Computed values

CuO₂Pd in R3̄m, No. 166 by DFT-PBEsol => theoretical bandgap energy 0.00 eV
FeAgO4 in I-4 by DFT-PBEsol => DOS within ~0.2 eV of EF 0.550 states/eV per atom, degree of spin polarisation around EF 79.89 %, G_VRH 13.55 GPa, VRH-averaged elastic modulus E 32.37 GPa, C11 67.35 GPa, C12 -15.53 GPa
CoInMn₂ in F4̄3m, No. 216 by DFT-r2SCAN (remark: not the ground state) => volume per atom 14.7 Å³/atom
As₂Au₂CaSr in Imm2, No. 44 by PBEsol+D3(BJ) (remark: doubtful: it includes the strain energy of another functional's geometry) => heat of formation -0.92 eV/atom
CdHgSe₃TeZn₂ in Cm, No. 8 by DFT-HSE06 => average bond length from Se to its 4 closest atoms 2.589 Å, average bond length from Te to its 4 closest atoms 2.705 Å
Ta5Fe in P4/mmm by DFT-r2SCAN (remark: without LO-TO splitting) => ω_max(Γ) 230 cm-1
PbB2SnO6 in R-3, +1% uniaxial strain along [0001] by optPBE-vdW => strain energy Es 0.198 meV per atom, uniaxial stress (tension positive) 0.708 GPa
CuNiRu₂ in P4mm, No. 99, keeping the Ru₂PtNi lattice by SCAN => DOS within ~0.2 eV of EF 1.052 states/eV per atom, avg. Fermi velocity vF 3.563 10⁵ m/s